First-principles data

| compound | system | method | remark | result |
|---|---|---|---|---|
| HCOOH* → CHOH* + O* step on Mo(110) with a PhCH3 precoverage of 1.1 nm⁻² | surface cell area 1.75 nm² | r2SCAN+rVV10//rev-vdW-DF2 | the same calculation in rev-vdW-DF2 missed its lab check on clean surfaces' barriers; any barrier to entering the layer is left out | saddle-point energy with respect to the gaseous reactant -1.43 eV |
| elementary step RuCl2(CO)3* → RuCl(CO)3* + Cl* on Al-covered Ru(0001) with 13.8 preadsorbed Al atoms per nm² | surface cell area 1.02 nm² | RPBE//rev-vdW-DF2 | - | saddle-point energy with respect to the gaseous reactant -1.80 eV; ΔE_a,app (covered − clean), with gas-phase reference states 0.88 eV |